Formula & Symmetry & System & Method & Remark & Result \\
\hline
monoclinic CuAl4 & C2/m & (001) face, 5.9 Å slab & PBE+D3 & doubtful: it includes the strain energy of another functional's geometry & surface energy γ 1.36 J m⁻² \\
BaLi2GeS4 & I-42m & (100) surface, 16.7 Å film & r2SCAN+D3(BJ) & - & ionization potential 6.36 eV \\
wurtzite InSb & P63mc & (11-20) face, 7.0 Å slab & PBE & - & surface energy γ 0.32 J m⁻² \\
monoclinic NbW3Te8 & Pm & - & r2SCAN+D3(BJ) & - & lattice constant a 6.392 Å; b 3.528 Å; lattice constant c 13.70 Å \\